First-principles data

| Compound | System | Theory | Remark | Result |
|---|---|---|---|---|
| the reaction cyclo[C(CH2CH3)CH2CH2CH2CH]* → cyclo[C(CH2CH3)CH2CH2CHCH]* + H* on Al-terminated NiAl(100) | - | harmonic transition-state theory on optB88-vdW//rev-vdW-DF2 | the same calculation in rev-vdW-DF2 missed its lab check on barriers | log10 of the rate constant of the forward reaction in s⁻¹ at 200 °C 5.1; log10 of the rate constant of the forward reaction in s⁻¹ at 300 °C 6.5; log10 of the rate constant of the forward reaction in s⁻¹ at 400 °C 7.5; log10 of the backward rate constant in site⁻¹ s⁻¹ at 300 °C and unit coverages 2.3; reactive sticking coefficient at 300 °C (log10) 0.0 |
| dissociation of adsorbed TiCl4 into adsorbed TiCl3 and Cl on the Si-terminated C54-TiSi2(111) surface precovered with 8.8 CH3/nm² | lateral cell area: 1.36 nm² | harmonic transition-state theory on rev-vdW-DF2 | this method missed its lab check on clean surfaces' barriers; the surface itself rearranges; an adsorbed state may be short-lived; may include a further rebuilding of the surface; may be too fast, as any rise to the separated fragments isn't counted | log10 of the rate constant of the forward reaction in s⁻¹ at 200 °C -5.2; log10 of the rate constant of the forward reaction in s⁻¹ at 300 °C -2.2; log10 of the rate constant of the forward reaction in s⁻¹ at 400 °C 0.0 |
| cleavage of iodine from surface-bound MoI2, with MoI and I both staying adsorbed, on Mo5Si3(110) terminated by silicon | - | harmonic transition-state theory on optB88-vdW//rev-vdW-DF2 | the same calculation in rev-vdW-DF2 missed its lab check on barriers; the barrier may be too low, as DFT didn't follow the whole path | log10 of the rate constant of the forward reaction in s⁻¹ at 200 °C -2.9; log10 of the rate constant of the forward reaction in s⁻¹ at 300 °C -0.2; log10 of the rate constant of the forward reaction in s⁻¹ at 400 °C 1.8; log10 of the backward rate constant in site⁻¹ s⁻¹ at 300 °C and unit coverages 4.6 |
| CH3CH2CH2CH2* → CH3CH2CH2CH* + H* on Ir(100) | - | harmonic transition-state theory on r2SCAN+rVV10//rev-vdW-DF2 | the same calculation in rev-vdW-DF2 missed its lab check on barriers | log10 of the rate constant of the forward reaction in s⁻¹ at 200 °C 12.4; log10 of the rate constant of the forward reaction in s⁻¹ at 300 °C 12.5; log10 of the rate constant of the forward reaction in s⁻¹ at 400 °C 12.7; log10 of the backward rate constant in site⁻¹ s⁻¹ at 300 °C and unit coverages 7.2 |
| reaction Ni(iPr-dad)2* → Ni(CH3CH(CH3)NCHCHNC(CH3)CH3)(iPr-dad)* + H* on Ni/Si-terminated NiSi(111) precovered with 7.8 Ni per nm² | 1.54 nm² cell, iPr-dad: 1,4-diisopropyl-1,4-diazabutadiene | harmonic transition-state theory on rev-vdW-DF2 | this method missed its lab check on clean surfaces' barriers; the barrier may be too high, as the path starts above the reactants' lowest state; may be too fast, as any rise to the separated fragments isn't counted | log10 of the rate constant of the forward reaction in s⁻¹ at 200 °C 2.7; log10 of the rate constant of the forward reaction in s⁻¹ at 300 °C 4.5; log10 of the rate constant of the forward reaction in s⁻¹ at 400 °C 5.9; reactive sticking coefficient at 300 °C (log10) 0.0 |
| reaction Ru(dmbd)(CO)* → Ru(CO)* + dmbd* on Al/Ru-terminated RuAl(110) | dmbd: 2,3-dimethylbutadiene | harmonic transition-state theory on r2SCAN+rVV10//rev-vdW-DF2 | the same calculation in rev-vdW-DF2 missed its lab check on barriers; close to its periodic image, so may depend on the cell's size; the slab's lower magnetic state isn't used | log10 of the rate constant of the forward reaction in s⁻¹ at 200 °C 0.6; log10 of the rate constant of the forward reaction in s⁻¹ at 300 °C 2.7; log10 of the rate constant of the forward reaction in s⁻¹ at 400 °C 4.2; log10 of the backward rate constant in site⁻¹ s⁻¹ at 300 °C and unit coverages 8.8 |
| elementary step Al(CH3)2Cl* → Al(CH3)2* + Cl* on the Al/Cu-terminated θ-CuAl2(101) surface | - | harmonic transition-state theory on r2SCAN+rVV10//rev-vdW-DF2 | the same calculation in rev-vdW-DF2 missed its lab check on barriers | log10 of the rate constant of the forward reaction in s⁻¹ at 200 °C 13.0; log10 of the rate constant of the forward reaction in s⁻¹ at 300 °C 13.1; log10 of the rate constant of the forward reaction in s⁻¹ at 400 °C 13.1; log10 of the backward rate constant in site⁻¹ s⁻¹ at 300 °C and unit coverages 12.8; reactive sticking coefficient at 300 °C (log10) 0.0 |
| reaction Ti(CH3)Cl3* → TiCl3* + CH3* on Al-terminated γ-TiAl(110) precovered with 6.6 C2H5 per nm² | lateral cell area: 1.37 nm² | harmonic transition-state theory on RPBE//rev-vdW-DF2 | the surface itself rearranges; an adsorbed state may be short-lived; the barrier may be far too high, as the path may not begin at the reactant's lowest pose; the layer rearranges into a higher form than its reference, and a lower one may exist; may include a further rebuilding of the surface; may be too fast, as any rise to the separated fragments isn't counted; the reactant is unbound in this method, so this means little | log10 of the rate constant of the forward reaction in s⁻¹ at 200 °C -43.8; log10 of the rate constant of the forward reaction in s⁻¹ at 300 °C -34.5; log10 of the rate constant of the forward reaction in s⁻¹ at 400 °C -28.0 |